Computed values

Task: estimate the PBE0-D3(BJ)/SMD//B3LYP-D4 result for acidic Si–N hydrolysis (cluster: Si(NH2)3-N(CH3)SiH3, model for: SiCN, etchant: aq. H3O⁺) (explicit solvation by 3 further H2O, 1 mol dm⁻³ etchant, by an associative mechanism) (remark: this method missed its lab check).
Answer: Gibbs energy of the seventh transition state relative to the separated reactants (Si-N breaks, 25 °C) -53.0 kJ/mol and ΔG(separated reactants → product complex) at 25 °C -137.8 kJ mol⁻¹

Task: estimate the ωB97M-V/C-PCM//B3LYP-D4 result for the aqueous reaction Si(NH2)F2-NHSiH3 + F⁻ (Si–N cleavage, SiN_x cluster model) (explicit solvation by 3 further H2O, 1 mol dm⁻³ etchant, by an associative mechanism) (remark: this method missed its lab check).
Answer: Gibbs energy of the seventh transition state relative to the separated reactants (Si-N breaks, 25 °C) 12.0 kJ/mol and ΔG(separated reactants → product complex) at 25 °C -51.7 kJ mol⁻¹

Q: What does ωB97M-V/C-PCM//B3LYP-D4 give for the aqueous cleavage of the Si-N bond of Si(NH2)F2-NH2 (a cluster model of silicon nitride) by F⁻ (3 further explicit waters, etchant at 1 mol/L, associative path) (remark: this method missed its lab check)?
A: The Gibbs energy of the seventh transition state relative to the separated reactants (Si-N breaks, 25 °C) is 7.0 kJ/mol and the ΔG(separated reactants → product complex) at 25 °C is -65.9 kJ mol⁻¹.

Q: What does r²SCAN-D4/SMD//B3LYP-D4 give for the Si-N hydrolysis reaction, assisted by H2PO4⁻, in aqueous etching of silicon nitride (modeled as a Si(NH2)3-NH2 cluster) (explicit solvation by 3 further H2O, 1 mol dm⁻³ etchant, by an associative mechanism) (remark: this method missed its lab check)?
A: The Gibbs energy of the seventh transition state relative to the separated reactants (Si-N breaks, 25 °C) is -29.0 kJ/mol and the ΔG(separated reactants → product complex) at 25 °C is -92.5 kJ mol⁻¹.

Q: What does ωB97M-V/SMD//B3LYP-D4 give for the aqueous cleavage of the Si-N bond of Si(NH2)3-N(SiH3)2 (a cluster model of silicon nitride) by water (helped by NH4⁺) (explicit solvation by 3 further H2O, 1 mol dm⁻³ etchant, by an associative mechanism) (remark: this method missed its lab check)?
A: The Gibbs energy of the seventh transition state relative to the separated reactants (Si-N breaks, 25 °C) is 17.7 kJ/mol and the ΔG(separated reactants → product complex) at 25 °C is -61.7 kJ mol⁻¹.

Task: estimate the PBE0-D3(BJ)/SMD//B3LYP-D4 result for the aqueous cleavage of the Si-N bond of Si(NH2)3-NHSi(NH2)3 (a cluster model of silicon nitride) by HF with H3O⁺ (3 further explicit waters, etchant at 1 mol/L, its parts already together, associative path) (remark: this method missed its lab check).
Answer: Gibbs energy of the seventh transition state relative to the separated reactants (H transfer, 25 °C) -122.7 kJ/mol, G(Int7, adduct) − G(separated reactants) at 25 °C -131.8 kJ mol⁻¹, Gibbs energy of the eighth transition state relative to the separated reactants (Si-N breaks, 25 °C) -113.5 kJ/mol and ΔG(separated reactants → product complex) at 25 °C -169.2 kJ mol⁻¹

Task: estimate the ωB97M-V/SMD//B3LYP-D4 result for the aqueous cleavage of the Si-N bond of Si(NH2)2(OH)-NHSiH3 (a cluster model of silicon nitride) by acetic acid (explicit solvation by 3 further H2O, 1 mol dm⁻³ etchant, by an associative mechanism) (remark: this method missed its lab check).
Answer: Gibbs energy of the seventh transition state relative to the separated reactants (Si-N breaks, 25 °C) 11.3 kJ/mol and ΔG(separated reactants → product complex) at 25 °C -49.1 kJ mol⁻¹

Task: estimate the DLPNO-CCSD(T)/CBS//B3LYP-D4 plus ωB97M-V/SMD solvation result for H3O⁺-mediated Si–N hydrolysis in the SiN_x cluster model Si(NH2)3-NHSiH3 in aqueous acid (explicit solvation by 3 further H2O, 1 mol dm⁻³ etchant, by an associative mechanism) (remark: this method missed its lab check).
Answer: Gibbs energy of the seventh transition state relative to the separated reactants (Si-N breaks, 25 °C) -48.4 kJ/mol and ΔG(separated reactants → product complex) at 25 °C -111.9 kJ mol⁻¹